DFT results

1. ScTeS (Cmcm), temperature: 300: Boltzmann equation in the hybrid HSE06 mean relative phonon linewidth at room temperature (BTE, HSE06) 1.72 %, relative coherence contribution to the lattice thermal conductivity at room temperature (BTE, HSE06) 1.43 %
2. ScCrTeO6 (P321), temperature: 300: Boltzmann equation in the hybrid HSE06 mean relative phonon linewidth at room temperature (BTE, HSE06) 0.84 %, relative coherence contribution to the lattice thermal conductivity at room temperature (BTE, HSE06) 3.62 %
3. Sn5Te6 (C2/m), temperature: 300: Boltzmann equation in the hybrid HSE06 mean relative phonon linewidth at room temperature (BTE, HSE06) 4.67 %
4. Sn2HgBeAs4 (I-42m), temperature: 300: Boltzmann equation in the hybrid HSE06 mean relative phonon linewidth at room temperature (BTE, HSE06) 1.02 %, relative coherence contribution to the lattice thermal conductivity at room temperature (BTE, HSE06) 0.89 %
5. ReSc6O12 (R-3), temperature: 300: Boltzmann equation in the hybrid HSE06 mean relative phonon linewidth at room temperature (BTE, HSE06) 3.77 %, relative coherence contribution to the lattice thermal conductivity at room temperature (BTE, HSE06) 20.80 %
6. LuMoO4 (C2/c), temperature: 300: Boltzmann equation in the hybrid HSE06 mean relative phonon linewidth at room temperature (BTE, HSE06) 2.19 %, relative coherence contribution to the lattice thermal conductivity at room temperature (BTE, HSE06) 6.42 %
7. AlFeLa2O6 (R-3), temperature: 300: Boltzmann equation in the hybrid HSE06 mean relative phonon linewidth at room temperature (BTE, HSE06) 3.36 %, relative coherence contribution to the lattice thermal conductivity at room temperature (BTE, HSE06) 15.61 %
8. VO2(M1), temperature: 300: Boltzmann equation in the hybrid HSE06 mean relative phonon linewidth at room temperature (BTE, HSE06) 3.33 %, relative coherence contribution to the lattice thermal conductivity at room temperature (BTE, HSE06) 13.76 %